DFT (r2SCAN) run on Hf2Zr3Ni2 [C2/m] finished: average net Bader charge per Hf atom = 0.70 e, average net Bader charge per Zr atom = 0.82 e, average net Bader charge per Ni atom = -1.93 e
r2SCAN+rVV10 run on Cs2GeTe4 [Pnma] finished: average net Bader charge per Cs atom = 0.76 e, average net Bader charge per Ge atom = 0.40 e, average net Bader charge per Te atom = -0.48 e
r2SCAN+rVV10 run on C12H12Cl3FN4O3S [P1] finished: average net Bader charge per C atom = 0.36 e, average net Bader charge per H atom = 0.27 e, average net Bader charge per O atom = -1.42 e, average net Bader charge per N atom = -1.34 e, average net Bader charge per S atom = 3.36 e, average net Bader charge per Cl atom = -0.20 e
DFT (r2SCAN) run on Ti6FeS2 [P-62m] finished: average net Bader charge per Ti atom = 0.96 e, average net Bader charge per Fe atom = -2.22 e, average net Bader charge per S atom = -1.76 e
DFT (r2SCAN) run on HfNb2Ir [F-43m] finished: average net Bader charge per Hf atom = 1.33 e, average net Bader charge per Nb atom = 0.43 e, average net Bader charge per Ir atom = -2.19 e
DFT (r2SCAN) run on CrNi6Zn [P4/mmm] finished: average net Bader charge per Cr atom = 0.87 e, average net Bader charge per Ni atom = -0.20 e, average net Bader charge per Zn atom = 0.30 e
DFT (r2SCAN) run on K2NaPbF8 [P2/m] finished: average net Bader charge per K atom = 0.90 e, average net Bader charge per Na atom = 0.92 e, average net Bader charge per Pb atom = 2.49 e, average net Bader charge per F atom = -0.65 e
DFT (r2SCAN) run on SrRh2Zn2 [I4/mmm] finished: average net Bader charge per Sr atom = 1.38 e, average net Bader charge per Rh atom = -0.81 e, average net Bader charge per Zn atom = 0.12 e